DFT results

Q: What does rev-vdW-DF2 give for HfI4 on clean Mo(110) (coverage 0.89 per nm², intact) (remark: partly dissociated, with a bond stretched by over 18%)?
A: The shortest bond from adsorbate Hf to surface Mo is 2.73 Å.